r2SCAN+rVV10 run on ZnF2(110) (P4_2/mnm) with a TaSi2(10-10) (P6_422) overlayer finished: smallest cross-interface atomic separation = 1.73 angstrom, potential step due to the interface dipole = -1.27 eV
r2SCAN+rVV10 run on Ga2O3(0001) (R-3c) with an In(101) (I4/mmm) overlayer finished: smallest cross-interface atomic separation = 2.38 angstrom, potential step due to the interface dipole = -0.300 eV
r2SCAN+rVV10 run on CaO(100) (Fm-3m) with a CoGa(110) (Pm-3m) overlayer finished: smallest cross-interface atomic separation = 1.97 angstrom, potential step due to the interface dipole = 1.88 eV
r2SCAN+rVV10 run on InN(10-10) (P6_3mc) with a Pt(100) (Fm-3m) overlayer, fit 3 finished: smallest cross-interface atomic separation = 2.06 angstrom, potential step due to the interface dipole = 1.08 eV
r2SCAN+rVV10 run on SnF3(100) (Fm-3m) with a MoB(001) (I4_1/amd) overlayer finished: smallest cross-interface atomic separation = 2.22 angstrom, potential step due to the interface dipole = -0.255 eV
r2SCAN+rVV10 run on BAs(110) (F-43m) with a Mo2C(010) (Pbcn) overlayer finished: smallest cross-interface atomic separation = 1.60 angstrom, potential step due to the interface dipole = -0.924 eV
r2SCAN+rVV10 run on ZnSe(110) (F-43m) with a CrB(010) (Cmcm) overlayer finished: smallest cross-interface atomic separation = 2.17 angstrom, potential step due to the interface dipole = -0.250 eV
r2SCAN+rVV10 run on ZnS(100) (F-43m) with a CrB4(101) (Pnnm) overlayer finished: smallest cross-interface atomic separation = 1.85 angstrom, potential step due to the interface dipole = -1.51 eV
r2SCAN+rVV10 run on ZnS(10-10) (P6_3mc) [4H polytype] with a Mo2N(100) (I4_1/amd) overlayer finished: smallest cross-interface atomic separation = 2.35 angstrom, potential step due to the interface dipole = -0.920 eV
r2SCAN+rVV10 run on AlSb(111)A (F-43m) with a Ti3O(0001) (P-31c) overlayer, fit 2 finished: smallest cross-interface atomic separation = 2.67 angstrom, potential step due to the interface dipole = 1.10 eV
r2SCAN+rVV10 run on P6/mmm BaAg5(0001) on Fm-3m SrCl2(111) finished: smallest cross-interface atomic separation = 2.78 angstrom, potential step due to the interface dipole = 0.581 eV
r2SCAN+rVV10 run on P4/mbm Mo3B2(100) on P4/nmm NaMgAs(001) finished: smallest cross-interface atomic separation = 2.59 angstrom, potential step due to the interface dipole = 2.33 eV
r2SCAN+rVV10 run on SrTiO3(100) (Pm-3m) with a TiIr3(100) (Pm-3m) overlayer finished: smallest cross-interface atomic separation = 2.03 angstrom, potential step due to the interface dipole = 0.831 eV
r2SCAN+rVV10 run on ZrO2(100) (P4_2/nmc) with an InTe(100) (Fm-3m) overlayer, fit 3 finished: smallest cross-interface atomic separation = 2.14 angstrom, potential step due to the interface dipole = 1.36 eV
r2SCAN+rVV10 run on SrTiO3(100) (Pm-3m) with a VN(100) (Fm-3m) overlayer finished: smallest cross-interface atomic separation = 2.02 angstrom, potential step due to the interface dipole = -0.292 eV
r2SCAN+rVV10 run on P63/mmc Ru(10-10) on F-43m HfPdSn(110) finished: smallest cross-interface atomic separation = 2.47 angstrom, potential step due to the interface dipole = 0.435 eV